With DFT-PBE, we obtain for SrMgI4 [R-3m] (remark: doubtful: it includes the strain energy of another functional's geometry) a ΔE$_f$ of -1.58 eV atom⁻¹.

Calculations on Hg$_2$PH [R3m] with DFT-PBEsol yield a ΔE$_f$ of 0.41 eV atom⁻¹.

Calculations on ZrSiO4 [Pmma] with MACE-MPA-0 (machine-learned potential) yield a ΔE$_f$ of -3.05 eV atom⁻¹. Experimentally, ZrSiO4 (zircon, I41/amd) has a formation enthalpy of -2031.5 kJ/mol (298 K).

Calculations on CdZnS$_2$ [P3m1] with SevenNet-0 (machine-learned potential) yield a ΔE$_f$ of -0.70 eV atom⁻¹.

Calculations on Ga$_8$Te$_2$Se$_5$S [Pm] with MACE-MPA-0+D3(BJ) (machine-learned potential) yield a ΔE$_f$ of -0.53 eV atom⁻¹.

Calculations on In$_2$AlGaAs$_4$ [P3m1] with PBE+D3(BJ) (remark: doubtful: it includes the strain energy of another functional's geometry) yield a ΔE$_f$ of -0.23 eV atom⁻¹.

With MS2, we obtain for CaSrSn$_2$O$_6$ [P4/mmm] a ΔE$_f$ of -2.38 eV atom⁻¹.

Calculations on PbRu2SnO6 [P4/mmm] with DFT-r2SCAN (remark: doubtful: it includes the strain energy of another functional's geometry) yield a ΔE$_f$ of -1.01 eV atom⁻¹.

Calculations on GaScO$_3$ [P3m1] with DFT-r2SCAN (remark: doubtful: it includes the strain energy of another functional's geometry) yield a ΔE$_f$ of -2.86 eV atom⁻¹.

With SCAN, we obtain for PbGe3 [P3m1] (remark: doubtful: it includes the strain energy of another functional's geometry) a ΔE$_f$ of 0.18 eV atom⁻¹.

With DFT-PBEsol, we obtain for InBiOF5 [C2/m] a ΔE$_f$ of -2.04 eV atom⁻¹.

Calculations on Ta$_2$WC$_3$ [C2/m] with r2SCAN+SOC (remark: doubtful: it includes the strain energy of another functional's geometry) yield a ΔE$_f$ of -0.40 eV atom⁻¹.

Calculations on ScRu2 [P63/mmc] with DFT-PBEsol yield a ΔE$_f$ of -0.35 eV atom⁻¹.

With DFT-r2SCAN, we obtain for Ga$_2$PSb [R3m] a ΔE$_f$ of -0.28 eV atom⁻¹.

With MS2, we obtain for CrN [P-6m2] a ΔE$_f$ of -0.41 eV atom⁻¹. In experiments on CrN (cubic, Fm-3m), the formation enthalpy is -0.643 eV/atom.

With r2SCAN+SOC, we obtain for RbTi$_2$CP [P4mm] (remark: doubtful: it includes the strain energy of another functional's geometry) a ΔE$_f$ of -0.58 eV atom⁻¹.